DFT results

| formula | method | remark | log10 of the forward rate constant in s⁻¹ (200 °C, per site at unit coverages) | log10 of the forward rate constant in s⁻¹ (300 °C, per site at unit coverages) | log10 of the forward rate constant in s⁻¹ (400 °C, per site at unit coverages) |
|---|---|---|---|---|---|
| conversion of surface-bound Al(CH3)2 and MoO2F2 into surface-bound Al(CH3)2F and MoO2F on Mo(110) | harmonic transition-state theory on optB88-vdW//rev-vdW-DF2 | the same calculation in rev-vdW-DF2 missed its lab check on barriers; only an estimate, as no saddle converged | 8.6 | 9.3 | 9.7 |